Simulation summary

## Fe2NbZrAs2 (space group Pmn2_1, No. 31)
HSE03 results
density of states within about 0.4 eV of the Fermi energy: 0.497 states/eV per atom

## MgNiSn2 (space group Cmmm), (100) surface, 6.9 Å film
HSE12s results
remark: doubtful: it includes the strain energy of another functional's geometry
surface energy per unit area: 0.82 J/m^2

## Cu2Co8NbTi (space group Cm, No. 8), substitutional Zn on the Cu site (next to 12 Co, 3 Cu and 1 Nb), 1 in 6
PBEsol results
ΔE_sub: -0.58 eV

## Bi3Pt2Mg8 (100) (space group Cmmm, No. 65), 13.4 Å film
HSE06 results
remark: doubtful: it includes the strain energy of another functional's geometry
surface energy per unit area: 0.52 J/m^2

## TiNiAl2 (space group P3m1)
PBEsol results
θD from elastic constants: 463.4 K

## ZnTeMoO6 (space group P2_12_12, No. 18), free-standing 2D crystal, 1 layer
HSE06+D3 results
cleavage energy Ecl: 0.38 J/m^2

## CoPd2CuO (space group P4/mmm)
SevenNet-0 (machine-learned potential) results
remark: doubtful: the cell and its end members may not have kept one structure
ΔH_mix relative to Pd3CuO (Pm-3m) and Co3CuO (Pm-3m): -143.4 meV per atom

## GaZnAgSe3 (010) (space group Cm, No. 8), 4.0 Å film
HSE06 results
calculated lowest direct band-gap energy E_dir: 2.871 eV

## Hf4TiS4Se6 (space group P3m1), neutral Se vacancy (site 2 of 6), 45-atom cell, from the pure elements
rVV10 results
energy of formation: 3.41 eV

## rock-salt CaO (space group Fm-3m), Si substituting for O, 1 in 16
r2SCAN results
unit-cell edge length a: 4.891 Å
doped-site bond distance d_avg, averaged over the 6 nearest neighbours: 2.659 Å
per-atom volume change ΔV/V0: 6.144 %

## In3Se4 (110) (space group C2/m, No. 12), 11.4 Å film
LDA results
remark: doubtful: it includes the strain energy of another functional's geometry
surface energy per unit area: 0.40 J/m^2

## In3ZnCo8Mn4 (space group Pm-3m, No. 221)
PBEsol results
formation enthalpy: 0.05 eV/atom